hexagonal MgZnSi (P6₃/mmc) | HSE06 | softest optical mode frequency at q = 0 (negative if unstable): -93.72 cm^-1
Sc2Pd9Ga (P4/mmm) | MACE-MPA-0 (machine-learned potential) | softest optical mode frequency at q = 0 (negative if unstable): 66.34 cm^-1
hexagonal Nb₂Cu₃Ir (P6₃/mmc) | MACE-MPA-0 (machine-learned potential) | softest optical mode frequency at q = 0 (negative if unstable): 32.30 cm^-1
tetragonal HfMnGa (I4mm) | PBEsol | softest optical mode frequency at q = 0 (negative if unstable): 166.2 cm^-1
rhombohedral PtCu₆ (R3̄) | HSE06 | softest optical mode frequency at q = 0 (negative if unstable): 111.6 cm^-1
AgCuBrI (P3m1) | PET-OMat-S (machine-learned potential) | softest optical mode frequency at q = 0 (negative if unstable): 28.11 cm^-1
trigonal SrRh₂Se₆ (P3̄1m) | r²SCAN | softest optical mode frequency at q = 0 (negative if unstable): -43.45 cm^-1
cubic BaSrAgAs (F4̄3m) | PET-MAD-S 1.6 (machine-learned potential) | softest optical mode frequency at q = 0 (negative if unstable): 75.57 cm^-1
tetragonal Y₃Ru₂Sn (P4/mmm) | r²SCAN | softest optical mode frequency at q = 0 (negative if unstable): 67.56 cm^-1
tetragonal BaMg₄GeSi₂ (P4/mmm) | PBEsol | softest optical mode frequency at q = 0 (negative if unstable): 91.83 cm^-1
trigonal Mn₃Ni₂Cu (P3m1) | PET-OMat-S (machine-learned potential) | softest optical mode frequency at q = 0 (negative if unstable): 70.38 cm^-1
CoPt3Ti3Al (C222) | EAM (force field) | softest optical mode frequency at q = 0 (negative if unstable): 58.45 cm^-1